1. clean Ru(0001) surface, reaction Hf(MeCp)2Me(OMe) → C14H19HfO* + H* (by C-H scission; Hf(MeCp)2Me(OMe) = methoxo(methyl)bis(methylcyclopentadienyl)hafnium) at a full inhibitor layer of trimethoxy(propyl)silane (bound by Si(nPr)(OMe)3 → SiC6H15O3* + ½ H2; 1.9 per nm²), simulation cell cross-section 1.57 nm²: optB88-vdW//r²SCAN+rVV10 (remark: not checked against measurements) transition-state energy relative to the separated reactants 1.35 eV, activation barrier relative to the adsorbed state 2.35 eV, ΔE_TS = E_TS(with inhibitor) − E_TS(without inhibitor), best site on each surface 2.92 eV
2. a-Si3N4 surface bearing 4.3 NH2 groups and 4.3 NH groups per nm², reaction N-H* + Ru(EtCp)2 → N-Ru(EtCp)* + EtCpH (Ru(EtCp)2 = bis(ethylcyclopentadienyl)ruthenium) at a full inhibitor layer of trichloro(propyl)silane (bound by Si(nPr)Cl3 + H* → SiC3H7Cl2* + HCl; 2.6 per nm²), less one molecule per cell,, simulation cell cross-section 1.16 nm²: HSE06-D3(BJ)//r²SCAN+rVV10 (remark: not checked against measurements; its edge-sharing tetrahedra may be unusually reactive; one patch of a glass that a learned potential made; the slab has a lower form) transition-state energy relative to the separated reactants 3.06 eV, activation barrier relative to the adsorbed state 3.87 eV, ΔE_TS = E_TS(with inhibitor) − E_TS(without inhibitor), best site on each surface 1.39 eV, reaction energy with the products still adsorbed, referenced to the separated reactants 2.23 eV, E(separated products) − E(separated reactants) 2.29 eV
3. amorphous-phase SiO2, reaction Si-O + H2S → Si-SH + H-O of one molecule with one Si-O bond, single 1.64 Å bond picked for low TS energy, attacked Si 4-fold coordinated by O, leaving O 2-fold coordinated by Si, bond angle at that O 128°: rev-vdW-DF2 on r²SCAN+rVV10 geometries (remark: barely checked against measurements; a learned potential made the glass; probably about 0.2 eV too low, to judge by coupled cluster on molecules) E_TS (vs. free gas + empty glass) 0.95 eV, activation energy E_a from the lowest-energy pre-reaction state at the bond 1.26 eV
4. pristine TiN(100), reaction Mo(MeCp)(CO)2(NO) → O* + C8H7MoNO2* (Mo(MeCp)(CO)2(NO) = dicarbonyl(methylcyclopentadienyl)(nitrosyl)molybdenum) at a full inhibitor layer of acetic acid (bound by AcOH → C2H3O2* + ½ H2; 5.6 per nm²), less one molecule per cell,, simulation cell cross-section 1.78 nm²: optB88-vdW//r²SCAN+rVV10 (remark: not checked against measurements) transition-state energy relative to the separated reactants -0.88 eV, ΔE_TS = E_TS(with inhibitor) − E_TS(without inhibitor), best site on each surface 1.24 eV
5. clean Mo(110) surface, reaction Mo(CO)6 → Mo(CO)5* + CO* at a full inhibitor layer of (dimethylamino)trimethylsilane (bound by SiMe3(NMe2) → SiC5H14N* + ½ H2; 2.0 per nm²), simulation cell cross-section 1.54 nm²: optB88-vdW//r²SCAN+rVV10 (remark: not checked against measurements; from a constrained structure, not a true saddle; the inhibitors move aside, over an unknown barrier; the top may be a constrained point on the way into the layer) transition-state energy relative to the separated reactants 0.40 eV, ΔE_TS = E_TS(with inhibitor) − E_TS(without inhibitor), best site on each surface 4.72 eV
6. amorphous HfO2 with 6.7 OH/nm², reaction Hf(NMe2)4 → HfC8H24N4(H)* (in which the surface's O-H bond parts, with what it took from the surface in brackets; Hf(NMe2)4 = tetrakis(dimethylamido)hafnium) at a full inhibitor layer of ethanol (bound by EtOH + OH* → C2H5O* + H2O; 5.9 per nm²), simulation cell cross-section 1.19 nm²: ωB97M-V//r²SCAN+rVV10 (remark: not checked against measurements; one patch of a glass that a learned potential made) transition-state energy relative to the separated reactants 1.37 eV, activation barrier relative to the adsorbed state 2.34 eV, ΔE_TS = E_TS(with inhibitor) − E_TS(without inhibitor), best site on each surface 4.01 eV
7. amorphous SiCN:H dielectric whose H atomic fraction is 39% (represented by Si36N22C28H54), reaction Si-CH3 + HBr → Si-Br + CH4 of one molecule with one Si-CH3 bond, at a typical Si–C linkage of 1.86 Å, target Si bonded to 2 N and 2 C, leaving C to 3 H and 1 Si, with Si–C–X angles of 110°, 111° and 112°: PBE0-D3(BJ) on r²SCAN+rVV10 geometries (remark: barely checked against measurements; the glass is a bond-switching model; probably about 0.2 eV too low, to judge by coupled cluster on molecules) E_TS (vs. free gas + empty glass) 1.06 eV, activation energy E_a from the lowest-energy pre-reaction state at the bond 1.40 eV
8. bare W(110), reaction MoOCl4 → MoOCl3* + Cl* at a full inhibitor layer of trimethoxy(propyl)silane (bound by Si(nPr)(OMe)3 → SiC5H13O2* + CH2O* + ½ H2; 2.0 per nm²), 1.48 nm² cell: optB88-vdW//r²SCAN+rVV10 (remark: not checked against measurements; the inhibitors move aside, over an unknown barrier) transition-state energy relative to the separated reactants -2.25 eV
9. amorphous Al2O3 with 7.2 OH/nm², reaction O-H* + AlMe2(OiPr) → O-AlMe(OiPr)* + CH4 (AlMe2(OiPr) = isopropoxodimethylaluminium) at a full inhibitor layer of bis(dimethylamino)dimethylsilane (bound by SiMe2(NMe2)2 + H* → SiC4H12N* + C2H7N; 1.8 per nm²), less one molecule per cell,, simulation cell cross-section 1.11 nm²: optB88-vdW//r²SCAN+rVV10 (remark: not checked against measurements; one patch of a glass that a learned potential made; the slab has a lower form) transition-state energy relative to the separated reactants -1.91 eV, activation barrier relative to the adsorbed state 0.62 eV, ΔE_TS = E_TS(with inhibitor) − E_TS(without inhibitor), best site on each surface -0.09 eV, reaction energy with the products still adsorbed, referenced to the separated reactants -3.56 eV, E(separated products) − E(separated reactants) -3.31 eV
10. amorphous GeO2, reaction Ge-O + H2O → Ge-OH + H-O of one molecule with one Ge-O bond, at one 1.77 Å bond picked for a low transition state and for a low product, with the attacked Ge bonded to 4 O, and the leaving O to 2 Ge at an angle of 114° to the bond: PBE0-D3(BJ) on r²SCAN+rVV10 geometries (remark: barely checked against measurements; a learned potential made the glass; probably about 0.2 eV too low, to judge by coupled cluster on molecules) E_TS (vs. free gas + empty glass) 0.16 eV, activation energy E_a from the lowest-energy pre-reaction state at the bond 0.59 eV